Q: What does r²SCAN+rVV10 give for Ca/Ge co-substituted GaN in the layered hexagonal phase, kept flat, with cation-site fractions of 12.5% and 12.5%, respectively (stress-free, Ga36Ca6Ge6N48 SQS supercell, one configuration)?
A: The mean Ga charge state from Bader partitioning, positive for electron loss is 1.68 e, the mean Ge charge state from Bader partitioning, positive for electron loss is 2.07 e, the mean Ca charge state from Bader partitioning, positive for electron loss is 1.43 e and the mean N charge state from Bader partitioning, positive for electron loss is -1.69 e.

Q: What does rev-vdW-DF2 give for RhCl(PF3)2* → Rh(PF3)2* + Cl* on Rh(111) precovered with 10.2 O/nm² (in-plane cell area 1.57 nm²) (remark: the barrier may be too high, as the path starts above the reactants' lowest state)?
A: The Rh–Cl distance in the transition state, breaking bond is 3.50 angstrom, the ν‡ (magnitude of the imaginary frequency, fixed slab) is 39 cm⁻¹, the net Bader charge of the adsorbate at the transition state is 0.12 e and the ΔE_ZPE‡ for the forward reaction is -0.02 eV.

Q: What does LAK on r²SCAN geometries give for an O atom (bonded to 3 In; 3.08 Å from the defect) at interstitial H (charge -1; as H on metal; nearest metals In at 1.8 Å, In at 2.0 Å, Ga at 2.9 Å, In at 3.1 Å and In at 3.3 Å) in amorphous InGaO_x (In/Ga = 3/1) (remark: such values missed their lab check; a learned potential made the glass; usually not the lowest form at this charge)?
A: The ¹⁷O NMR quadrupolar coupling parameter C_Q is 4.82 MHz.

Task: estimate the r²SCAN result for O_i at the 90° Si-core Shockley partial in the basal plane of SiC (carborundum) in P6_3mc, hexagonal (4H polytype, Burgers vector 1/3⟨1-100⟩, line along ⟨11-20⟩, glide plane (0001), core structure: glide set, with the double-period reconstruction, one defect per 12.3 Å of line).
Answer: distance between oxygen and its closest atom in the bulk, charge 0 1.41 angstrom, Lowdin charge of O, bulk defect in charge state 0 -0.57 e and bulk defect relaxation volume (q = 0) 10.0 Å^3